First-principles data

Calculations on Ca₂Pd₂Si [Fdd2, No. 43] with r²SCAN yield a Pd 4d orbital occupancy per atom of 9.5, an occupied Pd 4d band center relative to the Fermi level of -3.64 eV, a Si 3p orbital occupancy per atom of 3.5 and an occupied Si 3p band center relative to the Fermi level of -2.97 eV.

With r²SCAN, we obtain for CdSnGeAsP [P1] a bulk modulus B0 of 58 GPa.